Calculated properties

tetragonal BiOBr [P4/nmm], sheet, 2 layers | LDA (VWN) | calculated band gap 2.14 eV; vs observed: bulk BiOBr (matlockite (PbFCl type), P4/nmm): band gap 2.8 eV (approximate)